Simulation summary

We ran r²SCAN on hexagonal AgAs₂LiSr₂ [P6̄m2] and found that its calculated density is 4.991 g/cm³, its mean NN distance is 2.845 Å, its lattice parameter along the a axis is 4.516 Å, its unit-cell edge length c is 8.287 Å and its ⟨d_NN⟩ (As site, 3-fold coordination) is 2.607 Å.
We ran PBEsol on trigonal C₆Si₅Sn [P3m1] (-1.6% equibiaxial strain in (0001)) and found that its theoretical band-gap energy is 0.47 eV.
We ran PBEsol+SOC on Co7Al [Fm-3m] (-0.75% uniaxial strain along [001]) and found that its magnetization M is 1.26 Bohr magnetons per atom.
We ran SCAN on cubic CuV [Pm3̄m] and found that its atomic volume is 12.5 Å³ per atom.
When orthorhombic MoN₃Sc [Ama2] is calculated with PET-OMat-S (machine-learned potential) (remark: without LO-TO splitting), the highest optical phonon frequency at Γ is 892 cm⁻¹.
When rhombohedral RbScTe₂ [R3m] is calculated with HSE06, the theoretical band-gap energy is 1.71 eV.
When hexagonal PbSSeZn [P6₃mc] (pressure: 2 GPa) is calculated with LDA, the atomic volume is 23.2 Å³ per atom.
We ran r2SCAN+D3(BJ) on rhombohedral KLi₂Sb [R3̄m] (remark: doubtful: it includes the strain energy of another functional's geometry) and found that its E_f is -0.70 eV/atom.